DFT results

gaseous Zn2(C5H11N2)4 (C5H11N2 has SMILES C=C(C)[N-]N(C)C), from the crystal with space group P21, 2 formula units per primitive cell / rev-vdW-DF2 / permanent dipole moment: 2.76 D / ⟨Zn–N⟩: 2.164 Å / ⟨Zn–C⟩: 2.070 Å
gaseous AlH3(OH2), name: aquatrihydridoaluminium / ωB97M-V without VV10//ωB97X-D3(BJ) / permanent dipole moment: 4.56 D
neutral Ar atom interacting with a neutral Ta atom in vacuum, lowest state found, positive when the dipole vector (− to +) points toward Ta / scalar-relativistic r²SCAN / electric dipole moment μ(r = 0.3 Å): -2.15 D / electric dipole moment μ(r = 0.35 Å): -3.27 D / electric dipole moment μ(r = 0.4 Å): -3.26 D / electric dipole moment μ(r = 0.45 Å): -3.04 D / electric dipole moment μ(r = 0.5 Å): -3.03 D / electric dipole moment μ(r = 0.6 Å): -1.18 D
neutral O atom interacting with a neutral Ni atom in vacuum, lowest state found, positive when the dipole vector (− to +) points toward Ni / scalar-relativistic r²SCAN / electric dipole moment μ(r = 0.4 Å): -0.79 D / electric dipole moment μ(r = 0.45 Å): -1.84 D / electric dipole moment μ(r = 0.5 Å): -2.33 D / electric dipole moment μ(r = 0.6 Å): -2.93 D / electric dipole moment μ(r = 0.7 Å): -1.04 D / electric dipole moment μ(r = 0.8 Å): -1.05 D
gaseous Al(CH3CH(CH2)CH3)2(hfac), hfac: hexafluoroacetylacetonate / PBE0-D3(BJ) / total dipole moment: 0.93 D / E(HOMO): -6.91 eV / calculated HOMO-LUMO gap: 3.49 eV / ZPE: 817.3 kJ/mol / S°(298 K): 696 J/(mol K)
gaseous SrF2, name: strontium difluoride / ωB97M-V without VV10//ωB97X-D3(BJ) / permanent dipole moment: 5.79 D
neutral Kr atom interacting with a neutral Pd atom in vacuum, lowest state found, positive when the dipole vector (− to +) points toward Pd / scalar-relativistic r²SCAN / electric dipole moment μ(r = 2.2 Å): -0.05 D / electric dipole moment μ(r = 2.4 Å): -0.29 D
gaseous SiF4(PMe3) / PBE0-D3(BJ) / dipole moment μ: 7.03 D / orbital energy of the HOMO: -7.80 eV / calculated HOMO–LUMO gap: 7.27 eV / zero-point vibrational energy: 332.3 kJ/mol / S°(298 K): 452 J/(mol K) / harmonic ν̃ of the most intense IR band: 850 cm⁻¹
gaseous C10H36N10Si2 (SMILES CN(C)N[SiH](NN(C)C)N(N(C)C)[SiH](NN(C)C)NN(C)C), from the crystal with space group P-1, 4 formula units per primitive cell / rev-vdW-DF2 / permanent dipole moment: 1.45 D / ⟨Si–N⟩: 1.732 Å
gaseous InHBr, name: bromohydridoindium / ωB97M-V without VV10//ωB97X-D3(BJ) / permanent dipole moment: 2.63 D
gaseous SiMe3(CH2tBu) / PBE0-D3(BJ) / dipole moment μ: 0.04 D / orbital energy of the HOMO: -7.77 eV / calculated HOMO–LUMO gap: 7.49 eV / zero-point vibrational energy: 684.6 kJ/mol / S°(298 K): 476 J/(mol K) / harmonic ν̃ of the most intense IR band: 856 cm⁻¹
an isolated pair of neutral Ti and Sr atoms, lowest electronic state found, positive if the Sr end is positive / scalar-relativistic r²SCAN / electric dipole moment μ(r = 0.6 Å): 2.54 D / electric dipole moment μ(r = 0.7 Å): 1.98 D / electric dipole moment μ(r = 0.8 Å): 1.59 D / electric dipole moment μ(r = 0.9 Å): 0.76 D / electric dipole moment μ(r = 1 Å): 0.31 D / electric dipole moment μ(r = 1.1 Å): -0.05 D
gaseous Zr(C7H7)(C5H4Me) (C7H7 has SMILES C1=CC=C[CH-]C=C1), from the crystal with space group P21/c, 4 formula units per primitive cell / rev-vdW-DF2 / permanent dipole moment: 2.13 D / ⟨Zr–C⟩: 2.413 Å
gaseous RhHClI(PF3)2 / ωB97X-D3(BJ) / total dipole moment: 4.60 D
gaseous Cu2(C10H21N2)2 (C10H21N2 has SMILES CCC(C)N=C(C)[N-]C(C)CC), from the crystal with space group C2/c, 2 formula units per primitive cell, an ordered model of a disordered crystal / rev-vdW-DF2 / permanent dipole moment: 0.00 D / ⟨Cu–N⟩: 1.878 Å / mean bridged Cu-Cu distance: 2.411 Å
gaseous P(NMe2)2 / PBE0-D3(BJ) / dipole moment μ: 1.64 D / orbital energy of the HOMO: -4.33 eV / calculated HOMO–LUMO gap: 3.02 eV / zero-point vibrational energy: 433.4 kJ/mol / S°(298 K): 413 J/(mol K) / harmonic ν̃ of the most intense IR band: 2989 cm⁻¹